{"formula": "clean bixbyite Y2O3(111)", "case": "top Y atom (originally bonded to 5 O) carrying 3 HCOO (the surface has 3 H on its O atoms), 1.94 nm² supercell", "xc": "r²SCAN+rVV10", "remark": "a state may be metastable", "QTAIM charge of the Y atom [e]": 2.19, "overall QTAIM (Bader) charge of the ligands [e]": -2.52, "outward relaxation of the Y atom [angstrom]": 0.05, "minimum Y-surface bond length [angstrom]": 2.08, "no. of Y-surface bonds left": 3}